At the r2SCAN on r2SCAN+rVV10 geometries level, a surface Ru atom (bonded to H and 9 Ru; level with the adsorbate-free surface's top heavy atom; one of 4 alike) beside intact adsorbed Hf(NEt2)4 on adsorbate-free Ru (0001) facet (θ = 0.63 nm⁻²) shows a Bader charge of Ru (ground state) of -0.02 e and a Bader charge of Ru (with the core hole, counting its charge) of -0.29 e.